At the rev-vdW-DF2 level, CH3CH(CH3)OH* on Ru(0001) shows a change in zero-point vibrational energy (ZPVE) upon adsorption of 0.01 eV, an adsorbate net charge from Bader charge analysis of 0.02 e, a ΔΦ_ads at an area of 1.02 nm² per adsorbate of -0.97 eV and a highest unscaled harmonic adsorbate frequency ω_max of 3486 1/cm.

According to r2SCAN on r2SCAN+rVV10 geometries, one N2 molecule in vitreous HfSiO4 (closest guest–host pair N···O at 2.46 Å, in one cell's bottleneck, bounded by a ring of 2 Hf, 6 Si and 8 O and centred 1.5 Å from the nearest atom of the glass without the guest) (remark: not checked against measurements; a learned potential made the glass; bonds of the glass change) has a permeation energy barrier ΔE_perm (top of the easiest pathway through the glass, with the free gas as zero) of 1.42 eV and an energy barrier for diffusion along the easiest path through the glass (highest point minus lowest-energy site) of 1.54 eV.

According to RPBE//rev-vdW-DF2, the dissociation of adsorbed Mo(OH)Cl4 into adsorbed MoOCl4 and H on Mo/Si-terminated tetragonal MoSi2(110) has an E_a from the adsorbed reactant of 1.34 eV.

According to r2SCAN on r2SCAN+rVV10 geometries, one Ne atom in vitreous ZrO2 (single-cell bottleneck in a ring containing 5 zirconium and 5 oxygen atoms, center-to-nearest-atom distance 1.61 Å in the pristine glass, closest approach 2.12 Å between Ne and O) (remark: not checked against measurements; a learned potential made the glass; bonds of the glass change) has a permeation energy barrier ΔE_perm (top of the easiest pathway through the glass, with the free gas as zero) of 3.27 eV and an energy barrier for diffusion along the easiest path through the glass (highest point minus lowest-energy site) of 2.82 eV.

According to HSE06 on r2SCAN+rVV10 geometries, a substrate-free HfO2 film with a thickness of 8 cation layers, cut parallel to the (011) plane of the polar Pca21 crystal (polar c axis, in-plane lattice parameters relaxed, as-cut surface areas, clean surfaces, faces labeled by the as-cut polarization) (remark: not checked against measurements; the film left that phase as it relaxed, and what it became depends on the search) has a surface excess energy per unit area relative to the parent crystal, averaged over both sides of 0.962 J m⁻², an energy above the bulk monoclinic (P21/c) polymorph of 351.1 meV per cation and a vacuum level step across the film (positive-polarization side minus negative-polarization side) of 0.00 eV.

At the rev-vdW-DF2//r2SCAN+rVV10 level, the reaction Hf(NMe2)4 → Hf(NMe2)3* + NMe2* (Hf(NMe2)4 = tetrakis(dimethylamido)hafnium) at a full inhibitor layer of acetic acid (bound by AcOH → C2H3O2* + ½ H2; 6.7 per nm²), less one molecule per cell, on Cu (111), bare (1.48 nm² surface unit cell) (remark: not checked against measurements; the inhibitors move aside, over an unknown barrier) shows a TS energy relative to separated reactants of 0.23 eV, a reaction barrier from the adsorbed state of 0.83 eV and an E(adsorbed products) − E(separated reactants) of -0.12 eV.

According to HSE06 on r2SCAN+rVV10 geometries, O-deficient, Mn-doped monoclinic HfO2 (P21/c), 6.25% of cation sites holding Mn and 3.12% of O sites empty for charge neutrality (zero stress, one Hf30Mn2O62 special quasirandom structure (SQS)) (remark: not checked against measurements) has an energy relative to the polar orthorhombic Pca2_1 phase of -67.0 meV per formula unit.

At the r2SCAN+rVV10 level, a (001) superlattice of rutile TiO2 and SiO2 (1 and 1 cation planes in turn, stress-free, space group Cmmm) (remark: not checked against measurements) shows an avg. bond distance for Ti of 1.933 Å, a smallest nearest-neighbor distance around Ti of 1.911 Å, an effective number of neighbours coordinating titanium of 5.9, a maximum Ti displacement from the ideal position of 0.00 Å, an avg. bond distance for Si of 1.802 Å and a smallest nearest-neighbor distance around Si of 1.795 Å.